When a defect pair of a W-for-In substitution and Zn on the Ga site in InGaZnO4 (IGZO) (P2/m, No. 10) (Ga and Zn ordered in rows, charge +1, spin 1/2, on the In site with 6 O at a mean 2.19 Å, about C1 symmetry, nucleus: W with 6 O at 1.87 to 2.07 Å, part of the defect and with the most spin) is calculated with PBEsol on HSE06 geometries (remark: transition-metal guests' couplings missed their lab check; the orbital term is left out, and may be large; the isotropic part lacks core polarization), the b(¹⁸³W) (hyperfine tensor with A∥ = a + 2b) is -30.0 MHz. When a defect pair of a W-for-Hf substitution and a Zr-for-Hf substitution in m-hafnia (charge 0, spin 1, about C1 symmetry, nucleus: W with 7 O at 2.02 to 2.20 Å, part of the defect and with the most spin) is calculated with DD-PBE0 on HSE06 geometries (remark: transition-metal guests' couplings missed their lab check; the orbital term is left out, and may be large; the isotropic part lacks core polarization), the b(¹⁸³W) (hyperfine tensor with A∥ = a + 2b) is 9.84 MHz. We ran DD-PBE0 on HSE06 geometries on a W-for-Hf substitution in HfZrO4 (HZO) (Pc, No. 7) (polar orthorhombic phase, Hf and Zr in alternate (001) planes, charge 0, spin 1, about C1 symmetry, nucleus: W with 7 O at 2.03 to 2.26 Å, part of the defect and with the most spin) (remark: transition-metal guests' couplings missed their lab check; the orbital term is left out, and may be large; the isotropic part lacks core polarization) and found that its b(¹⁸³W) (hyperfine tensor with A∥ = a + 2b) is 9.05 MHz. When W on In's site next to a vacancy of In in bixbyite In2O3 (Ia-3) (charge +1, spin 1/2, on the In site with 6 O at a mean 2.18 Å and the In site with 6 O at a mean 2.19 Å, about C1 symmetry, nucleus: W with 6 O at 1.78 to 2.15 Å, part of the defect, 5.44 Å from the atom with the most spin) is calculated with r2SCAN on HSE06 geometries (remark: transition-metal guests' couplings missed their lab check; this charge is never the stable one; the isotropic part lacks core polarization; in a test radical the isotropic part was over 25% off the all-electron value), the b(¹⁸³W) (hyperfine tensor with A∥ = a + 2b) is 0.02 MHz.